First-principles data

* Rh2 Ti1 [Pnma, No. 62], (100) face, d_slab = 10.5 Å: GGA-PBEsol work function 4.3 eV
* ordered Al0.5Ga0.5Sb0.5As0.5 [Cmmm, No. 65]: HSE calculated band gap 0.8 eV
* Au4 Sc1 [I4/m, No. 87]: r²SCAN volume 18 Å³ per atom
* Fe1 Mn1 O6 Sr2 [P4/mmm, No. 123], neutral Mn vacancy (VMn), 40-atom host supercell: r²SCAN mean outward shift of the defect site's first shell of neighbours 0.184 Å, largest shift of a host atom 0.212 Å
* Ba1 Co1 La2 [P-3m1, No. 164], (11-20) face, d_slab = 10.1 Å: HSE work function 2.6 eV
* SrMgCu2Zn2 [P-3m1]: HSE (remark: doubtful: it includes the strain energy of another functional's geometry) formation energy -0.1 eV per atom
* As2 Mg2 Pd3 [C2/m, No. 12], neutral Pd antisite on the Mg site (PdMg), 28-atom host supercell: r²SCAN mean outward shift of the defect site's first shell of neighbours -0.037 Å, largest shift of a host atom 0.448 Å
* MoCr [Cmmm], (010) surface, 12.8 Å film: LDA (remark: doubtful: it includes the strain energy of another functional's geometry) surface energy 3.2 J/m²
* full-Heusler Co2MnGa, Pb replacing Mn (PbMn), site fraction 1/8: GGA-PBEsol density of states within about 0.4 eV of the Fermi level 0.683 states/eV per atom, spin polarisation near the Fermi level 50.39 %, net spin moment of the cell 29.57 μB, largest spin moment on one atom 2.789 μB
* MgZn2Se2S [Cm]: GGA-PBEsol volume 22 Å³ per atom
* Co2 Sc2 Zr3 [P-1, No. 2]: HSE12 calculated band gap 0.0 eV
* Ba1 Mn1 P2 S8 [P-3, No. 147]: r²SCAN lattice constant a 5.882 Å, lattice constant c 8.664 Å